DFT results

r2SCAN gives the cubic Co3RhIn4(111) surface (space group Im-3m, No. 229) a surface energy of 1.36 J/m².